When a surface Ir atom (bonded to 9 Ir, and to Ru of the adsorbate; level with the adsorbate-free surface's top heavy atom; one of 3 alike) beside intact adsorbed RuCp2 on clean (111) surface of iridium (adsorbate coverage of 0.98 per nm²) is calculated with r2SCAN on r2SCAN+rVV10 geometries (remark: partly dissociated, with a bond stretched by over 18%; at best metastable, as a reacted form is lower), the ground-state QTAIM charge of Ir is -0.10 e, the atoms-in-molecules (AIM) charge on Ir with the core vacancy present and its charge counted is -0.26 e and the spread of the Ir 4f7/2 initial-state shifts across like atoms (highest minus lowest) is 0.22 eV.